Simulation summary

r²SCAN run on Mn4Pd4Ge [#139] (remark: not the ground state) finished: density = 8.853 g/cm³, mean nearest-neighbor separation = 2.709 Å, lattice parameter a = 8.300 Å, c-axis length = 3.910 Å, avg. NN distance at the Mn site (12 neighbors) = 2.754 Å
PBEsol run on Pb3MgSe2Te2 [#160] finished: density = 7.613 g/cm³, mean nearest-neighbor separation = 3.004 Å, lattice parameter a = 4.328 Å, c-axis length = 42.73 Å, avg. NN distance at the Mg site (6 neighbors) = 2.916 Å